Crystal  System  Functional  Remark  Result
[BOF(OH)2]2- (solvent: water)  tetrahedral, singlet  B3LYP-D4/C-PCM with no outer waters  -  B–F bond length 1.560 Å; r(B-oxo) 1.378 Å; B–O distance to the hydroxido ligand 1.507 Å
H-terminated Si(001)-(2×1) under +1.5% in-plane strain  neutral As atom on Si's site, 2.44 nm² cell  rev-vdW-DF2//r2SCAN+rVV10  r2SCAN+rVV10 missed its lab check  segregation energy from layer 9 to the surface layer, negative if favorable 0.28 eV; E(layer 2) − E(layer 9) -0.05 eV; segregation energy from the ninth to the third atomic layer (between the dimer rows), negative if favourable 0.08 eV; layer-9-to-layer-3 segregation energy, beneath-dimer-row position, negative values favour segregation -0.09 eV; energy change on moving the atom from the ninth to the fourth layer, between dimer rows 0.08 eV; segregation energy from layer 9 to layer 4 (beneath a dimer row), negative if favorable 0.00 eV
polar o-phase (Pca21) ZrO2 (101) film with 8 layers of metal ions and vacuum on both sides  polar axis c, with 2 × (OH⁻ added on the positive face and H⁺ added on the negative face) per 37 Å² cell  r2SCAN+rVV10  not checked against measurements; it may have no barrier to the lower form; sensitive to the arrangement of H; only metastable; the k-mesh can miss a band edge  electron affinity E_vac − EC (bulk EC, surface with positive bound polarization charge) 1.30 eV; electron affinity χ of the negatively poled surface, referenced to the bulk conduction band minimum 1.05 eV
a-InGaZnO4 at a low density of 5.53 g/cm³  Zn atom (bonded to 4 O; 3.23 Å from the defect) at an O vacancy holding one H (charge -1; as H on metal; the missing O was bonded to 2 In and 1 Zn; nearest metals Zn at 1.7 Å, In at 1.7 Å, In at 2.3 Å, Zn at 3.2 Å and In at 3.3 Å)  LAK on r2SCAN geometries  such values missed their lab check; a learned potential made the glass; metals trap two of the electrons, and in HSE06 such forms are almost never as stable as charge +1  ⁶⁷Zn quadrupole coupling constant (C_Q) -14.8 MHz
freestanding corundum-type Al2O3 (α phase, R-3c) nanosheet with (0001) faces and a thickness of 12 cation layers  indexed on a 4.8 × 4.8 × 13.0 Å cell, bare  one-shot HSE06 on r2SCAN+rVV10 orbitals and geometries  not checked against measurements  surface energy σ (mean of both faces) 1.74 J/m²; energy relative to the bulk α (corundum, R-3c) phase 176.8 meV per cation
amorphous Si3N4 with 4.3 NH2 and 4.3 NH per nm²  SnCl4 adsorbed, 1.16 nm² cell, gas at 10 Pa  transition-state theory on HSE06-D3(BJ)//r2SCAN+rVV10  not checked against measurements; one patch of a glass that a learned potential made; the slab has a lower form  log₁₀ of the equilibrium fractional surface coverage of the undissociated molecule at 250 °C, reactions excluded 0.0
ε-Au3In  (110) top surface, current along [001], single crystal with fully diffuse surfaces, with the a axis shorter than b  r2SCAN + a Boltzmann size-effect model  not checked against measurements; its bulk resistivity comes from a calculation that missed its lab check  ρ_film (5 nm, 295 K) 22.5 μΩ-cm; ρ_film (10 nm, 295 K) 17.9 μΩ-cm; ρ_film (20 nm, 295 K) 15.3 μΩ-cm
amorphous SiO2 film surface with an areal OH density of 4.1/nm²  reaction O-[C3H9Si]* + TaCl5 → O-TaCl4* + [C3H9Si]Cl at a full inhibitor layer of (dimethylamino)trimethylsilane (bound by SiMe3(NMe2) + H* → SiC3H9* + C2H7N; 2.8 per nm²), 1.45 nm² cell  HSE06-D3(BJ)//r2SCAN+rVV10  not checked against measurements; one patch of a glass that a learned potential made; the slab has a lower form  reaction energy from the separated reactants to the adsorbed products -0.26 eV; reaction energy to the fully separated products, referenced to the separated reactants -0.63 eV